Calculated properties

Calculations on monoclinic Sr₃Hg₁₂TeS₁₄ (C2) with HSE06 with spin-orbit coupling yield a CBM spin splitting (HSE06) of 0.000 meV, a linear spin-splitting coefficient at the conduction band minimum (HSE06) of 0.13 eV Å, a Rashba-like share of the spin pattern at the bottom of the conduction band (HSE06 hybrid functional) of 35 %, a uniaxial spin fraction at the CB edge (HSE06) of 68 %, an overall single-axis fraction of the CBM spin texture (HSE06) of 68 % and a valley splitting at the valence band maximum (HSE06) of 0.000 meV.